First-principles data

## monoclinic Na<sub>3</sub>Y<sub>3</sub>Se<sub>5</sub>S in Cm
PBEsol results
formation enthalpy: -1.7 eV/atom

## thortveitite (scandium disilicate) in C2/m, Ti dopant on a Sc site (Ti<sub>Sc</sub>), 1 in every 10 substituted
MACE-MPA-0 (machine-learned potential) results
substitution energy E<sub>sub</sub>: 1.7 eV

## orthorhombic TaWMoP<sub>3</sub> in Amm2, neutral P monovacancy (V<sub>P</sub>) (next to 4 Ta and 2 W), supercell of 30 atoms
PBEsol results
mean outward relaxation of the nearest neighbours around the defect: -0.013 Å
greatest distance moved by any host atom: 0.074 Å

## hexagonal RbAu<sub>4</sub>In<sub>6</sub> in P-6m2, neutral In monovacancy (V<sub>In</sub>) (11-fold site), supercell of 33 atoms
PBEsol results
remark: doubtful
near-Fermi-level density of states (DOS, window half-width ≈ 0.4 eV): 0.345 states/eV per atom

## monoclinic Ba<sub>2</sub>MgInSiGe in Cm
PBEsol results
Ge–neighbour distance averaged over the 3 closest atoms: 2.661 Å
Si–neighbour distance averaged over the 3 closest atoms: 2.628 Å

## monoclinic GeSi<sub>5</sub>N<sub>8</sub> in Pm, neutral N monovacancy (V<sub>N</sub>) (site 3 of 8), 28-site supercell, all Δμ = 0 relative to the elemental phases
SevenNet-0 (machine-learned potential) results
E<sub>f</sub>: 4.0 eV

## C11b TaNi<sub>2</sub>, (110) surface plane, 11.2 Å thick
PBE results
nearest-neighbor distance averaged over all atoms: 2.534 Å
slab thickness d between the centres of the outermost atoms: 8.927 Å
minimum nearest-neighbour distance: 2.500 Å

## rhombohedral Co<sub>3</sub>Sn<sub>2</sub>S<sub>2</sub> in R-3m, neutral S on the Co site (S<sub>Co</sub>), 28-site supercell, all Δμ = 0 relative to the elemental phases
r²SCAN+rVV10 results
remark: doubtful: it includes the strain energy of another functional's geometry
E<sub>f</sub>: 2.9 eV

## InGa2N3 in Cm, Al substituting for In (site 1 of 2), 1 in 4
PBE+D3(BJ) results
theoretical largest eigenvalue gap in the neighborhood of the Fermi level: 1.033 eV
theoretical E<sub>gap</sub> (HOMO-LUMO): 1.033 eV

## trigonal Sn<sub>2</sub>PbSeTe<sub>2</sub> in P3m1, (11-20) surface plane, 8.8 Å thick
rSCAN results
ionization energy: 4.7 eV

## In2Al3AsSb4 in Cm, neutral Sb-on-Al antisite (site 1 of 3), 30-atom cell
PBE results
theoretical E<sub>gap</sub> (HOMO-LUMO): 0.000 eV

## hafnium indium carbide MAX phase in P6<sub>3</sub>/mmc, P dopant on a C site (P<sub>C</sub>), 1 in every 8 substituted
LDA results
near-Fermi-level density of states (DOS, window half-width ≈ 0.4 eV): 0.309 states/eV per atom

## monoclinic HgZn<sub>3</sub>S<sub>4</sub> in Pm, Sb dopant on a S site (Sb<sub>S</sub>) (site 3 of 4), biaxial ε<sub>∥</sub> = +2% in (010) ∥ {11-20}_hex of the parent lattice, 1 of every 16
LDA results
remark: doubtful: it includes the strain energy of another functional's geometry
substitution energy E<sub>sub</sub>: 2.9 eV

## Cu4BrCl3 in P-43m
PBEsol results
crystallographic density D<sub>x</sub>: 4.729 g/cm3
nearest-neighbor distance averaged over all atoms: 2.309 Å
a: 5.368 Å
Cl–neighbour distance averaged over the 4 closest atoms: 2.292 Å
Br–neighbour distance averaged over the 4 closest atoms: 2.428 Å

## Ti3VO8 in Cm
PBEsol results
Ti–neighbour distance averaged over the 5 closest atoms: 1.916 Å

## In4Ga2Se5S in Cm, sheet, 1 layer
PBE+D3(BJ) results
theoretical lowest direct bandgap: 1.855 eV